According to HSE06-D3(BJ)//r²SCAN+rVV10, bis(ethylcyclopentadienyl)ruthenium adsorbed on a full inhibitor layer of HCOOH (bound by HCOOH + OH* → CHO2* + H2O; 1.4 per nm²) on methylated amorphous SiO2 with 2.8 Si-CH3/nm² and 1.4 OH/nm² (model of SiOCH) (simulation cell cross-section 1.45 nm²) (remark: not checked against measurements; one patch of a glass that a learned potential made; the slab may have a lower form) has a molecular adsorption energy, E(surface + molecule) − E(surface) − E(molecule) of -0.78 eV.